First-principles data

IrS2 (C2/m) by r2SCAN meta-GGA => resistivity times mean free path along worst axis 59.6 ×10⁻¹⁶ Ω m²